tetragonal Ca₅AuZn₄ (P4/mmm, tetragonal); PET-OMat-S (machine-learned potential); shear modulus (Hill average) 20.82 GPa; Young's modulus (Hill average) 51.80 GPa; elastic constant C11 56.19 GPa; elastic constant C12 22.83 GPa; elastic constant C13 23.23 GPa; elastic constant C33 52.72 GPa
monoclinic Na₂LaSbTe₂S₂ (P2/m, monoclinic); GGA-PBEsol; shear modulus (Hill average) 19.90 GPa; Young's modulus (Hill average) 49.77 GPa; highest zone-centre vibration of the computed cell 220.9 cm⁻¹; Poisson's ratio (Hill average) 0.251; longitudinal speed of sound in a polycrystal 3.622 km/s; transverse speed of sound in a polycrystal 2.090 km/s
hexagonal Hf₂Mn₃Ge (P6₃/mmc, hexagonal); SevenNet-0 (machine-learned potential) (remark: doubtful: the cell is unstable against strain in DFT); shear modulus (Hill average) 49.57 GPa; Young's modulus (Hill average) 133.3 GPa; elastic constant C11 191.1 GPa; elastic constant C12 98.96 GPa; elastic constant C13 113.5 GPa; elastic constant C33 275.4 GPa
monoclinic Cs₂Sr₄BiSbO₁₀ (C2/m, monoclinic); GGA-PBEsol; shear modulus (Hill average) 48.02 GPa; Young's modulus (Hill average) 122.3 GPa; highest zone-centre vibration of the computed cell 675.7 cm⁻¹; median energy of the optical transitions 7.940 eV; energy of mixing from CsSr2BiO5 and CsSr2SbO5 in the Immm structure 0.274 meV/atom; Poisson's ratio (Hill average) 0.273